Computed values

| Compound | Symmetry | System | Method | Result |
|---|---|---|---|---|
| PmNiO₃ | Pnma, #62 | transition: Curie | r²SCAN+U linear response | mean-field Curie temperature by linear response 767 K; Curie-Weiss temperature by linear response 562 K; magnon bandwidth by linear response 906 meV; spin-wave stiffness by linear response 642 meV Å² |
| ScNiAl | Pnma, #62 | - | DFT (PBE) | energy of formation -0.6 eV per atom |